{"compound": "Pb₄Pt₃Sn₅O₂₄(201) surface", "space_group": "P2", "method": "r2SCAN+rVV10", "E_surf [J/m²]": 1.34}
{"compound": "GdTiTaO₆ (gadolinium titanium tantalate)", "space_group": "Pna2₁", "method": "DFT (r2SCAN)", "remark": "the magnetic order is undecided", "maximum local magnetic moment [μB]": 6.88, "magnetisation μ0M [T]": 0.00, "energy gain of the FM state over the most stable alternative spin configuration [meV per magnetic atom]": -1}
{"compound": "RuCu", "space_group": "R-3m", "method": "DFT (r2SCAN)", "mass per unit volume [g/cm^3]": 10.68, "formation energy with respect to competing phases [meV per atom]": 145, "atomisation energy per atom [eV per atom]": 4.95, "DOS at the Fermi level [per eV per atom]": 0.78}
{"compound": "MnFe₂B₃", "space_group": "Cmcm", "method": "DFT (r2SCAN)", "maximum local magnetic moment [μB]": 2.23, "magnetisation μ0M [T]": 1.47, "magnitude of the spin polarisation P at the Fermi energy [%]": 28, "energy gain of the FM state over the most stable alternative spin configuration [meV per magnetic atom]": 20}
{"compound": "Cs₂Cd₃S₄", "space_group": "Ibam", "method": "DD-RSH-CAM with spin-orbit coupling", "computed band gap [eV]": 3.75}
{"compound": "HfS (hafnium monosulfide)", "space_group": "P6₃/mmc", "method": "DFT (r2SCAN)", "formation energy [eV per atom]": -1.39}
{"compound": "NaTh₂S₃(0001) surface", "space_group": "P-3m1", "system": "alt. termination", "method": "DFT (r2SCAN)", "E_surf [J/m²]": 0.69}
{"compound": "Be2GeSiN4", "space_group": "I-42m", "method": "DFT (r2SCAN)", "shear modulus μ [GPa]": 174, "Young modulus [GPa]": 417}
{"compound": "K₂Sn₂O₃", "space_group": "C2/m", "method": "r2SCAN+rVV10", "total magnetic moment per atom [μB per atom]": 0.00}
{"compound": "SrCaYBiO6", "space_group": "P-1", "system": "(001) surface", "method": "DFT (r2SCAN)", "E_surf [J/m²]": 1.11}
{"compound": "Pa₂ZrN₃", "space_group": "P-3m1", "method": "DFT (r2SCAN)", "mean atomic volume [A^3/atom]": 14.0}
{"compound": "La₃MnSi₅", "space_group": "Imma", "method": "DFT (r2SCAN)", "maximum local magnetic moment [μB]": 3.49, "magnetisation μ0M [T]": 0.00, "magnitude of the spin polarisation P at the Fermi energy [%]": 0.00, "energy gain of the FM state over the most stable alternative spin configuration [meV per magnetic atom]": -13}